GaBiO$_3$ (space group P4mm, no. 99) by DD-RSH-CAM => theoretical lowest direct band-gap energy E$_{dir}$ 4.383 eV
zircon-type ytterbium arsenate, uniaxial strain ε = -3% along [001] by HSE12 (remark: 4f levels left out) => theoretical lowest direct band-gap energy E$_{dir}$ 6.761 eV